Calculated properties

Within r²SCAN, the CN/Ge1Si1/CN slab at +2% strain and a sheet electron density of 2.0×10¹³ cm⁻² is found to have a Stark shift of the band gap of 23 meV, a VG of -1.82 V and a capacitance-equivalent SiO₂ thickness of 1.84 nm.